First-principles data

ωB97X-D3(BJ) run on the transition state of the gas-phase protolysis HfI4 + CH3CH(CH3)OH → Hf(CH3CH(CH3)O)I3 + HI, singlet path finished: forming H–I bond length = 1.72 Å, Mayer bond order of the forming H-I bond = 0.75
ωB97X-D3(BJ) run on the reactant complex of the gas-phase protolysis MoI4 + CH3OH → Mo(CH3O)I3 + HI, triplet finished: hydrogen–iodine distance for the bond that the reaction forms = 2.83 Å, H–I Mayer BO (bond made in the reaction) = 0.03